Calculated properties

| formula | method | remark | dissociation energy at 0 K [eV] |
|---|---|---|---|
| splitting of AsH$_{2}$(NH$_{2}$)⁺ in vacuum into neutral AsH$_{2}$ and the NH$_{2}$ cation | ωB97M-V//ωB97X-D3(BJ) | not checked against measurements | 5.14 |